First-principles data

1. CsFeO4 (Pnma, #62): r2SCAN+U effective mass of holes in the b direction 8.1 m0, hole effective mass along a 23 m0, hole effective mass along c 36 m0
2. Ti4ZnIn3 (P4/mmm, #123): r²SCAN B 102 GPa
3. NbZnGa2 (P4/mmm, #123): r²SCAN lightness (L*) 74, redness (a*) 3, CIELAB yellow-blue coordinate b* 4, CIELAB chroma 5
4. Y2IrAl4Ge2 (I4/mmm, #139): r²SCAN real part of the dielectric constant at a wavelength of 633 nm 5.8, imaginary permittivity ε″ at 633 nm 14
5. NaBaScSi2O7 (P2_1/m, #11): r²SCAN K0 96 GPa
6. Eu2Cu(SO4)2(TeO3)2 (P-1, #2): r²SCAN B/G ratio 1.79, speed of longitudinal sound waves 4.28 km s⁻¹, shear-wave speed cs 2.42 km s⁻¹, Debye velocity 2.69 km s⁻¹, Debye temperature θD 334 K, amorphous limit of the lattice thermal conductivity 0.88 W/(m K)
7. ErAgSn (P6_3mc, #186): r²SCAN per-atom electron population of the occupied Er(5d) states 2.1, mean energy of the filled erbium 5d states measured from the Fermi level -2.67 eV, per-atom electron population of the occupied Ag(4d) states 9.7, mean energy of the filled silver 4d states measured from the Fermi level -5.69 eV, per-atom electron population of the occupied Sn(5s) states 1.4, mean energy of the filled tin 5s states measured from the Fermi level -8.08 eV
8. BaCd(SeO4)2 (R-3, #148): r2SCAN with spin–orbit coupling energy separation of the spin-split valence bands 0.00 meV, coefficient α of the SOC-induced valence-band spin splitting 0.00 eV Å, conduction-electron spin splitting 0.00 meV, SOC-induced spin-splitting parameter α (conduction band) 0.00 eV Å
9. Ba4LaIr3O12 (C2/m, #12): r2SCAN shifted to the HSE06 gap refractive index at 589 nm for light polarized at 11° to a 1.21, index of refraction for b-polarized light (589 nm) 1.64, refractive index (589 nm, 11° from c) 3.54
10. Ba12SrCa6 (R-3, #148): r²SCAN site-resolved magnetic moment (Sr) -0.15 μB, site-resolved magnetic moment (Ca) 0.05 μB
11. Rb2AuF5 (P4/mmm): r²SCAN computed lowest direct bandgap including spin-orbit interaction 0.67 eV
12. KCoIrCl6 (C2, #5): r2SCAN+U+rVV10 hole mass 7° off the a-axis 4.2 m0, effective mass of holes in the b direction 6.1 m0, valence-band hole effective mass at an angle of 7° to the reciprocal axis c* 7.0 m0
13. MnRh14Ir (P4/mmm, #123): r²SCAN heat of formation -0.06 eV per atom
14. Cs4RbCl5 (Immm, #71): r2SCAN+rVV10 density of states effective mass for electrons 0.42 m0, effective density of states in the conduction band at 300 K 6.8e+18 cm⁻³, splitting between the lowest and second-lowest conduction bands 0.49 eV, valence-band hole effective mass 6.1 m0, effective hole mass for density of states calculations 21 m0, Nv at 300 K 2.5e+21 cm⁻³
15. Mg6PdSn (P4/mmm, #123): r²SCAN Fermi-level density of states 0.32 per eV per atom
16. Sr2NiZn2As3 (P63/mmc): r²SCAN principal EFG component Vzz at the Sr site -2.39 ×10²¹ V/m², EFG asymmetry parameter η at the Sr site 0.00, unsigned quadrupole coupling constant (QCC) of Sr 17.7 MHz, position of the highest-frequency peak in the strontium NQR spectrum 2.94 MHz, principal EFG component Vzz at the Ni site 0.34 ×10²¹ V/m², EFG asymmetry parameter η at the Ni site 0.00
17. Cu3Si (P6_3/mmc, #194): r²SCAN heat of formation -0.02 eV per atom; vs measured: Cu3Si (phase not stated): formation enthalpy = -13.6 kJ/mol, or -0.0352 eV/atom
18. Hf2Au3 (P4/nmm, #129): r²SCAN partial DOS of Hf 5d states at EF per eV and Hf atom 0.49, partial DOS of Au 5d states at EF per eV and Au atom 0.046
19. Ag2PdO2 (Immm, #71): r²SCAN C44 9.0 GPa, C55 11.1 GPa, C66 10.0 GPa
20. YNi9Cu2 (P4/mbm, #127): r²SCAN average Y Bader charge 1.77 e, average Ni Bader charge -0.20 e, average Cu Bader charge 0.01 e
21. Ti4Mo2In3C3 (C2/c, #15): r²SCAN worst-axis resistivity scaling figure of merit ρ0 × λ 47.4 ×10⁻¹⁶ Ω m²
22. 1T-TaSe2 (P-3m1, #164): r2SCAN+rVV10 shear modulus μ 30.5 GPa, E 74.3 GPa, Poisson's ratio σ 0.22, mass per unit volume 8.49 g/cc, B 37.0 GPa, AU 3.4; vs measured: density = 8.569 g/cm³ (1T); TaSe2 (phase not stated): bulk modulus = 44 GPa
23. MgIr2Ge (Cmcm, #63): r²SCAN hyperbolic window width 0.00 eV, mean imaginary dielectric constant ε₂ due to interband transitions at wavelengths of 800 to 2500 nm 26
24. BaLaCdTaO6 (Cm): r²SCAN principal EFG component Vzz at the Ba site -10.9 ×10²¹ V/m², EFG asymmetry parameter η at the Ba site 0.65, unsigned quadrupole coupling constant (QCC) of Ba 62.2 MHz, position of the highest-frequency peak in the barium NQR spectrum 33.2 MHz, principal EFG component Vzz at the La site -10.1 ×10²¹ V/m², EFG asymmetry parameter η at the La site 0.34